DFT results

Task: estimate the r²SCAN result for YRuZn (space group No. 74).
Answer: unscreened plasma energy of free electrons 4.35 eV, least unscreened plasma energy over polarisations 4.14 eV, lowest plasmon 14.76 eV, plasmonic quality −ε1/ε2 at 633 nm 0.20, sunlight absorbed by an opaque piece 39 % and daylight through a 10 nm film 22 %

Q: What does r2SCAN shifted to the HSE06 gap + SOC give for Tl6MgI2Br6 (space group Fm-3m)?
A: The direct absorption at 589 nm is 0.00 per μm and the efficiency of an ideal solar cell 0.5 μm thick by direct absorption is 8.8 %.

Task: estimate the r²SCAN result for Ba2SrIn (space group No. 99).
Answer: bulk modulus 15 GPa

Task: estimate the r²SCAN result for PbCuScSe2S (space group No. 63).
Answer: electron mass (along a) 0.60 m_e, electron mass (along b) 0.68 m_e and electron mass (along c) 2.3 m_e

Task: estimate the r2SCAN shifted to the HSE06 gap result for Rb3AcTa2O8 (space group P-3m1).
Answer: refractive index at 589 nm (across c) 1.73 and refractive index at 589 nm (along c) 1.79

Task: estimate the r2SCAN+rVV10 result for Ca6ZrSe8 (space group No. 225).
Answer: mean electron mass 0.84 electron masses

Q: What does r²SCAN give for Nb2Co3Ir (space group No. 194)?
A: The mean Bader charge (Nb) is 1.11 e, the mean Bader charge (Co) is -0.24 e and the mean Bader charge (Ir) is -1.49 e.

Q: What does r²SCAN give for BaRh2In (space group No. 194)?
A: The interband ε2 (0.5 eV) is 23, the interband ε2 (0.75 eV) is 26, the interband ε2 (1 eV) is 22, the interband ε2 (1.25 eV) is 19, the interband ε2 (1.5 eV) is 12 and the interband ε2 (2 eV) is 13.

Task: estimate the r²SCAN result for La2Pd6P (space group No. 166).
Answer: reflectance (450 nm) 46 %, reflectance (550 nm) 47 %, reflectance (633 nm) 46 % and reflectance (650 nm) 46 %

Task: estimate the r²SCAN result for Ti4CrGa3 (space group No. 139).
Answer: volume 15.0 Å³ per atom

Task: estimate the r²SCAN result for La2B8O15 (space group No. 13).
Answer: shear modulus 124 GPa, Young's modulus 304 GPa, Poisson ratio 0.23, density 4.62 g/cm³, hydrostatic bulk modulus 189 GPa and universal anisotropy index 0.33

Q: What does r²SCAN give for Sc3Pd12In (space group No. 123)?
A: The unscreened plasma energy of free electrons is 4.01 eV, the least unscreened plasma energy over polarisations is 3.39 eV, the lowest plasmon is 8.96 eV, the sunlight absorbed by an opaque piece is 43 %, the daylight through a 10 nm film is 12 % and the width of hyperbolic range is 0.00 eV.

Q: What does r²SCAN give for Sc2S (space group P63/mmc)?
A: The mean Bader charge (Sc) is 0.77 e and the mean Bader charge (S) is -1.54 e.

Q: What does r²SCAN give for TiMoCrMn (space group No. 216)?
A: The interband ε2 (0.5 eV) is 82, the interband ε2 (0.75 eV) is 32, the interband ε2 (1 eV) is 28, the interband ε2 (1.25 eV) is 27, the interband ε2 (1.5 eV) is 28 and the interband ε2 (2 eV) is 37.

Q: What does r²SCAN give for ScMnAl (space group No. 38)?
A: The nearest neighbours (Mn–Mn) is 2.56 Å, the nearest neighbours (Mn–Al) is 2.58 Å and the nearest neighbours (Sc–Mn) is 3.01 Å.

Task: estimate the r²SCAN result for Ti6AlC4 (space group No. 63).
Answer: states at the Fermi level 0.41 per eV per atom

Q: What does r²SCAN give for NbPd6Au5 (space group No. 65)?
A: The permittivity at 633 nm (ε1) is -11 and the permittivity at 633 nm (ε2) is 35.

Task: estimate the r²SCAN result for Sc6C2NSe3 (space group C2/m).
Answer: volume 16.0 Å³ per atom

Q: What does r2SCAN+rVV10 give for Ba2SbAs (space group Cmcm)?
A: The volume is 36.2 Å³ per atom.

Task: estimate the r2SCAN+rVV10 result for Ba4Rh (space group No. 65).
Answer: nearest neighbours (Ba–Rh) 2.96 Å

Q: What does r2SCAN shifted to the HSE06 gap give for Rb2CaZn2O4 (space group No. 12)?
A: The refractive index at 589 nm (nearly perpendicular to the ab plane) is 1.80, the refractive index at 589 nm (along b) is 1.85 and the refractive index at 589 nm (at 8° from a) is 1.86.

Q: What does r²SCAN give for Co3NiB4 (space group No. 6) (remark: metallic, and in good metals electrons carry most of the heat)?
A: The bulk over shear modulus is 2.07, the longitudinal sound speed is 8.25 km/s, the transverse sound speed is 4.47 km/s, the mean sound speed is 4.99 km/s, the Debye temperature is 753 K and the minimum lattice thermal conductivity is 2.5 W/(m K).

Task: estimate the r²SCAN result for Tl2RuCl2F4 (space group No. 2).
Answer: mean Bader basin volume (Tl) 30.5 Å³, mean Bader basin volume (Ru) 11.1 Å³, mean Bader basin volume (Cl) 30.4 Å³ and mean Bader basin volume (F) 15.6 Å³

Task: estimate the r²SCAN result for Sc3NiRh2Sn3 (space group P-62m).
Answer: electrons per atom (filled shells, Sc 3d) 1.8, band centre from the Fermi level (filled shells, Sc 3d) -2.15 eV, electrons per atom (filled shells, Ni 3d) 8.9, band centre from the Fermi level (filled shells, Ni 3d) -2.16 eV, electrons per atom (filled shells, Rh 4d) 8.5 and band centre from the Fermi level (filled shells, Rh 4d) -2.46 eV

Task: estimate the r²SCAN result for ScCoSi (space group No. 62).
Answer: bulk modulus 127 GPa

Task: estimate the r2SCAN+rVV10 result for Na2Zr(OH)6 (space group No. 147).
Answer: volume 9.4 Å³ per atom

Q: What does r²SCAN give for Ca8Pt3Au2 (space group No. 65)?
A: The unscreened plasma energy of free electrons is 2.96 eV, the least unscreened plasma energy over polarisations is 2.84 eV, the lowest plasmon is 10.02 eV, the plasmonic quality −ε1/ε2 at 633 nm is 0.97, the sunlight absorbed by an opaque piece is 38 % and the daylight through a 10 nm film is 46 %.

Q: What does r²SCAN give for Zr3Cu2Al7 (space group No. 166)?
A: The reflectance (450 nm) is 55 %, the reflectance (550 nm) is 57 %, the reflectance (633 nm) is 56 % and the reflectance (650 nm) is 56 %.

Task: estimate the r2SCAN+U result for MnHfO4 (space group No. 13).
Answer: gap slope with pressure -10.5 meV/GPa, computed gap slope with log volume 1.45 eV, log moment slope with log volume 0.26 and hydrostatic bulk modulus 138 GPa

Q: What does r2SCAN+rVV10 give for YScIn2Te4 (space group No. 10)?
A: The volume is 31.6 Å³ per atom.

Task: estimate the HSE result for Ni3VTe2Se2 (space group No. 35).
Answer: sizes of the largest moments within atomic spheres (Ni) 0.96 μB and sizes of the largest moments within atomic spheres (V) 0.14 μB

Task: estimate the r²SCAN result for Pd9Pt2Zn (space group No. 123).
Answer: field gradient Vzz (Zn) -0.16 ×10²¹ V/m², field gradient's asymmetry (Zn) 0.00, quadrupole coupling size (Zn) 0.464 MHz and highest NQR line (Zn) 0.139 MHz